Computed values

## ZnCoF4 (#15)
HSE06 results
calculated direct band gap: 4.97 eV

## Mn2O3F (#5)
HSE06 results
calculated direct band gap: 0.52 eV